Computed values

Compound, Symmetry, experiment, Theory, Rigidity modulus [GPa], E-modulus [GPa], Poisson's ratio, Density ρ [g/cm3], Inverse volume compressibility [GPa], AU
Al3Hf2Ir2NiZr, Amm2, -, r2SCAN, 69.1, 183, 0.32, 10.8, 172, 2.2
NbMnNi4, C2/m, -, r2SCAN, 74.5, 198, 0.33, 8.75, 190, 1.8
Magnéli phase O9Ti5, -, "density 4.31 g/cm³ (triclinic, X-ray density)", r2SCAN+U, 88.3, 229, 0.30, 4.25, 186, 0.31
InLa2Pd6, P-3m1, -, r2SCAN, 30.9, 84.5, 0.37, 9.48, 104, 0.85